Calculated properties

Crystal  Space group  System  Functional  Remark  Result
cubic Y2O3  Ia-3  Al on Y's site next to N on O's site, charge +2, spin 1/2, on the Y site with 6 O at a mean 2.28 Å, about C1 symmetry, nucleus: O with 1 Al at 1.81 Å and 3 Y at 2.30 to 2.45 Å, 2.73 Å from the atom with the most spin  r²SCAN on HSE06 geometries  -  ¹⁷O quadrupolar coupling constant CQ -1.85 MHz; integrated spin magnetization in the atom's Voronoi volume 0.015 electrons
Pd₂Al₃ intermetallic  P3̄m1  free-standing wire, 0.44 nm across and running along [0001],, 5 atoms per unit cell, composition Al₃Pd₂  r2SCAN  this method missed its lab check on elements' work functions  WF 4.20 eV
a-SiO₂ terminated by OH at an areal density of 4.1 nm⁻²  -  band of the wag of CH2 bonded to C and N (one mode per cell) at the reacting site after the step (O)2Hf(NEtMe)2* + H2O → (O)2Hf(NEtMe)(OH)* + HNEtMe (earlier: Hf(NEtMe)4 binds at O-H and loses NEtMe as HNEtMe, then the grafted group loses NEtMe as HNEtMe to another O-H), cell area 1.5 nm²  rev-vdW-DF2  such values missed their lab check in r2SCAN+rVV10; one small patch, and a learned potential made the glass; the product may have lower forms  harmonic normal-mode frequency 1331 cm-1
reaction CH4* → CH3* + H* on Si-terminated IrSi(011) (axes b < a < c) precovered with 8.9 CH3 per nm²  -  surface cell area 1.57 nm²  harmonic transition-state theory on optB88-vdW//rev-vdW-DF2  the same calculation in rev-vdW-DF2 missed its lab check on clean surfaces' barriers; the layer has a lower arrangement that the search missed; counts from the reactant's rearranged layer; the top may be too high, as its layer is in a higher form than the reactant's  log10 of the reverse rate constant in s⁻¹ at 300 °C, per site at unit coverages 1.5; log10(sr) at 300 °C, with sr the reactive sticking coefficient without blocking by the layer -18.9
rhodium (100) surface, bare before adsorption, with 3.5 × 10¹⁴ Cl atoms/cm² adsorbed  -  1.15 nm² surface cell  r²SCAN+rVV10  its electronic state is in doubt; this method missed its lab check on level shifts  surface work function 4.98 eV; work function change upon surface modification -0.22 eV
In-Ga-Zn oxide (amorphous, 4:1:1 metal atomic ratio)  -  O atom (neighbours In at 2.03 Å (which has 4 O), Zn at 2.07 Å (5 O), In at 2.08 Å (5 O); 2.81 Å from the defect) at an O vacancy (charge 0; the missing O was bonded to 4 In; nearest metals In at 2.0 Å, In at 2.1 Å, In at 2.5 Å, In at 2.7 Å and Ga at 3.4 Å), 1 eV line broadening, absolute energy scale set by the measured peak of ZnO  LAK with a full core hole on r²SCAN geometries  not checked against measurements; a learned potential made the glass  O K-edge XAS peak cross-section (1st of 3 peaks) 0.88 Mb; peak absorption cross section at the oxygen K edge (2nd peak out of 3) 0.43 Mb; O K-edge NEXAFS cross section at the 3rd of 3 maxima 0.50 Mb
wurtzite gallium nitride  -  complex of Al at the Ga position and Mg at the Ga position (Al_Ga–Mg_Ga), charge -1, atom: Al with 4 N at 1.85 to 1.91 Å, part of the defect  PBEsol ΔSCF on r²SCAN geometries  such values missed their lab check, which had only other elements  Al 2p core-level shift with respect to Al_Ga in the 0 charge state -0.51 eV
4H-silicon carbide  -  Co interstitial defect (Coᵢ), 4H polytype, charge +1, 2 unpaired electrons, no free-carrier scattering, 1e20 defects/cm³, direction-averaged  r²SCAN + T-matrix and Boltzmann transport  this method missed its lab check on dopants that give free carriers; the defect's scattering is probably a little low; leaves out scattering by the defect's spin or reorientation  kL (T = 200 K) 324 W/m·K; kL (T = 400 K) 141 W/m·K; kL (T = 600 K) 95.6 W/m·K
1.4×10²¹ cm⁻³ C-doped InAlP₂ (P-4m2 host, Al-site dopant fraction 12.5%)  -  ordered alloy, periodic neutral dopants, undoped r2SCAN lattice, site symmetry m, no SOC  r2SCAN  not checked against measurements; another form is close in energy, and other methods may prefer it; one dopant per cell can't show mixed charge states  ratio of free-carrier concentration in the host bands to dopant concentration 0.00
a C dangling bond (backed by three Si) near the interface of SiO2 on the polar faces of 4H-SiC  -  0.8 Å into the 4H-SiC from interface 2, the C face, (000-1), of 4H-SiC against SiO2, total charge +1, reaction: C-H → bare C + H on a nearby anion  HSE06  one path at one site in one model; the products have a lower arrangement; this method missed its lab check  Ea,rev 0.57 eV
Al vacancy near the pseudomorphic Al₀.₂₅Ga₀.₇₅N/GaN(0001) interface  -  distance 1.6 Å into the Al₀.₂₅Ga₀.₇₅N from interface 1, Ga-face GaN(0001) against Al₀.₂₅Ga₀.₇₅N, site coordinated by 4 N  HSE06  one site in one model; a metastable level; a broken-symmetry spin state; this method missed its lab check  vertical charge transition level above the GaN VBM (charge +1 → 0) 1.08 eV; relaxation energy after the vertical transition from charge +1 to 0 0.35 eV; vertical charge transition level above the GaN VBM (charge 0 → +1) 0.38 eV; relaxation energy after the vertical transition from charge 0 to +1 0.34 eV; 1D configuration coordinate offset ΔQ, charge states +1/0 1.6 amu^½ Å
rutile germania  -  Ir at the Ge position (Ir_Ge), charge +1, spin 1, about D2h symmetry, nucleus: Ge with 6 O at 1.87 to 1.95 Å, 3.47 Å from the atom with the most spin, mean of 4 alike  r²SCAN on HSE06 geometries  the isotropic part lacks core polarization  ⁷³Ge isotropic HF parameter a 1.13 MHz; b(⁷³Ge) (hyperfine tensor with A∥ = a + 2b) -0.03 MHz
diamond cubic silicon  Fd3̄m  complex of In at a substitutional site and an O interstitial defect (In_Si–Oᵢ), M_tot = 0 μ_B at q = +1, M_tot = 1 μ_B at q = 0  r2SCAN  one charge would lose its carrier to a band; such energies were too low in their lab check  vertical photoluminescence energy for electron capture at charge +1 0.64 eV; optical ionization energy (vertical) for hole detrapping from charge +1 0.13 eV
2H-aluminum nitride  -  complex of Hf at the Al position and Ti at the Al position (Hf_Al–Ti_Al), charge 0, spin 1, about C1 symmetry, nucleus: N with 2 Al at 1.82 to 1.85 Å, 1 Hf at 2.02 Å and 1 Ti at 2.02 Å, 2.02 Å from the atom with the most spin  DD-PBE0 on HSE06 geometries  -  ¹⁴N Fermi contact hyperfine constant -2.15 MHz; ¹⁴N dipolar HFCC A_dip (A∥ = A_iso + 2A_dip) -0.95 MHz; integrated spin magnetization in the atom's Voronoi volume 0.072 electrons
the reaction Al(acac)Cl* → AlCl* + acac* on Al/Ru-terminated RuAl(110)  -  acac: acetylacetonate  harmonic transition-state theory on optB88-vdW//rev-vdW-DF2  the same calculation in rev-vdW-DF2 missed its lab check on barriers; DFT didn't follow the whole path  log₁₀ of the forward rate constant kf (s⁻¹) at 200 °C 6.2; log₁₀ of the forward rate constant kf (s⁻¹) at 300 °C 7.6; log₁₀ of the forward rate constant kf (s⁻¹) at 400 °C 8.6; log10 of the reverse rate constant in s⁻¹ at 300 °C, per site at unit coverages 12.6
hafnia  Pca2₁  Zr at the Hf position (Zr_Hf), charge -1, spin 1/2, about C1 symmetry, nucleus: O with 2 Hf at 2.02 to 2.07 Å and 1 Zr at 2.16 Å, 2.16 Å from the atom with the most spin  HSE06  the electron may be partly the host's own  ¹⁷O isotropic hyperfine coupling constant 4.14 MHz; ¹⁷O dipolar hyperfine coupling T (A∥ = a_iso + 2T) -1.84 MHz; ¹⁷O quadrupolar coupling constant CQ 1.42 MHz; EFG asymmetry parameter η 0.30; integrated spin magnetization in the atom's Voronoi volume 0.038 electrons; l = 0 projected spin population in the atom's PAW sphere -0.001 electrons